First-principles data

r2SCAN run on intermetallic V₃MoRh₆ [P2₁/m] finished: mean atoms-in-molecules (AIM) charge on V = 1.14 e, mean atoms-in-molecules (AIM) charge on Mo = 0.59 e, mean atoms-in-molecules (AIM) charge on Rh = -0.67 e
r2SCAN run on intermetallic YMgCo [Cmcm] finished: formation energy from the elements = -0.11 eV atom⁻¹
r²SCAN+U run on CrO(PO4) [Pnma] finished: elastic tensor component C11 = 48.4 GPa, elastic tensor component C12 = 28.6 GPa, elastic tensor component C13 = 10.4 GPa, elastic tensor component C22 = 210 GPa, elastic tensor component C23 = 24.8 GPa, elastic tensor component C33 = 53.0 GPa
r2SCAN run on Ba3SrSb2O9 [P-1] finished: elastic tensor component C11 = 141 GPa, elastic tensor component C12 = 60.7 GPa, elastic tensor component C13 = 69.7 GPa, elastic tensor component C22 = 146 GPa, elastic tensor component C23 = 70.1 GPa, elastic tensor component C33 = 164 GPa
r²SCAN+rVV10 run on TaI₅Cl₆ [P1̄] finished: computed E_g = 1.34 eV
r²SCAN+U run on Ra2CoB6O12 [R-3] finished: 3d-projected electron count per Co site in the occupied bands = 7.2, occupied Co 3d band center relative to the valence band maximum = -2.17 eV, 2p-projected electron count per B site in the occupied bands = 1.1, occupied B 2p band center relative to the valence band maximum = -5.94 eV, 2p-projected electron count per O site in the occupied bands = 5.0, occupied O 2p band center relative to the valence band maximum = -3.90 eV
r2SCAN run on LaMgCu17 [R3m] finished: unsigned quadrupole coupling constant (QCC) of Mg = 0.721 MHz, max. NQR freq. (Mg) = 0.216 MHz
r²SCAN shifted to the HSE06 gap run on Na₈AmSi₆O₁₈ [R3̄m] finished: n_⊥c (λ = 589 nm) = 1.60, RI at 589 nm (along c) = 1.61
r2SCAN run on intermetallic Ni₄CuSn [C2/m] (remark: metallic, and in good metals electrons carry most of the heat) finished: bulk modulus divided by modulus of rigidity = 2.95, longitudinal wave velocity = 5.32 km s⁻¹, transverse elastic wave velocity v_t = 2.57 km s⁻¹, average sound velocity = 2.89 km s⁻¹, Debye characteristic temperature = 375 K, κ_min = 1.1 W/m·K
r²SCAN+rVV10 run on La₆As₃PS₂ [C2/m] finished: elastic tensor component C46 = -10.3 GPa
r²SCAN+SOC run on Ca₃TeSe₂ [P3̄m1] finished: valence-band spin splitting = 0.00 meV, valence-band spin-splitting coefficient α = 0.00 eV Å, conduction-electron spin splitting = 0.00 meV, conduction band spin splitting parameter α_c = 0.00 eV Å
r²SCAN shifted to the HSE06 gap run on lanthanum molybdenum oxide (La₂MoO₆) [I4̄2m] finished: direct-transition absorption onset at α = 1 × 10⁴ cm⁻¹ = 5.22 eV, computed offset of the absorption onset above the band gap = 0.21 eV, direct-transition absorption onset at α = 10 × 10⁴ cm⁻¹ = 5.60 eV, direct contribution to the absorption coefficient at 589 nm = 0.00 per μm, ideal solar conversion efficiency of a 0.5 micron thick PV cell without phonon-assisted absorption = 0.0 %